Simulation summary

Calculations on the (001) face of monoclinic AgSO4 in P21/m (on: cation) with r2SCAN yield an adsorption energy for H2O bound to a cationic metal or metalloid centre of -0.74 eV, an adsorption energy for NH3 bound to a cationic metal or metalloid centre of -0.99 eV and a H2O adsorption energy minus NH3 adsorption energy on a metal/metalloid cation of 0.26 eV.

Calculations on the (01-12) face of rhombohedral MnHf(BO3)2 in R-3 (on: cation) with r2SCAN+U yield an adsorption energy for H2O bound to a cationic metal or metalloid centre of -0.83 eV, an adsorption energy for NH3 bound to a cationic metal or metalloid centre of -0.97 eV and a H2O adsorption energy minus NH3 adsorption energy on a metal/metalloid cation of 0.14 eV.

With r2SCAN, we obtain for the (01-18) face of rhombohedral CoInGa2(BO3)4 in R-3 (on: cation) an adsorption energy for H2O bound to a cationic metal or metalloid centre of -1.58 eV, an adsorption energy for NH3 bound to a cationic metal or metalloid centre of -2.15 eV and a H2O adsorption energy minus NH3 adsorption energy on a metal/metalloid cation of 0.57 eV.

With r2SCAN+U, we obtain for the (10-10) face of hexagonal CePO4 (on: cation) an adsorption energy for H2O bound to a cationic metal or metalloid centre of -0.86 eV, an adsorption energy for NH3 bound to a cationic metal or metalloid centre of -0.98 eV and a H2O adsorption energy minus NH3 adsorption energy on a metal/metalloid cation of 0.12 eV.